crystal	symmetry	theory	θD from elastic constants [K]
magnesium cadmium zinc telluride (Mg2CdZnTe4)	I-42m	GGA-PBEsol	182.7
beryllium mercury zinc sulfide (BeHgZn2S4)	R3m	GGA-PBEsol	304.6
In2SbTe	P4/mmm	HSE	211.6
TiSi3C4	P3m1	GAM	874.7
cesium thallium indium iodide (Cs2TlInI4)	P2/m	GGA-PBEsol	98.10
Hf2FeCu	Fm-3m	GGA-PBEsol	270.4
Li2SrSiS4	I-42m	GGA-PBEsol	378.5
intermetallic Hf3Ga5	Pmmm	HSE	328.0
lutetium manganese antimonide (LuMn2Sb2)	P-3m1	GGA-PBEsol	213.6
BiSbIn2O6	R3	MACE-MPA-0+D3(BJ) (machine-learned potential)	231.9
intermetallic Sc2LaNi	P4mm	GGA-PBEsol	229.0
tantalum vanadium tungsten silicide (TaVWSi6)	Fmm2	GGA-PBEsol	622.3
KSr2O6I	R-3	GGA-PBEsol	306.9
intermetallic Ba2SrZn	P4mm	HSE	140.2
indium aluminum telluride (InAlTe2)	Cc	GGA-PBEsol	177.6
lithium magnesium zinc hydride (Li2MgZnH6)	R3	GGA-PBEsol	608.1
LiSeAsS	Pm	GGA-PBEsol	289.7
Ba2Mg2SiGe	Pmc2_1	r²SCAN	243.3
intermetallic LaPd2Sn	R-3m	HSE	226.2
BaPtTlSn2	Imm2	GGA-PBEsol	173.1
Si7C	I-42m	GGA-PBEsol	693.5
indium gallium antimonide (In4GaSb5)	R3m	GGA-PBEsol	201.7
YInOSe2	P4/nmm	HSE	274.0
BaMgOPo	P6_3mc	GGA-PBEsol	202.1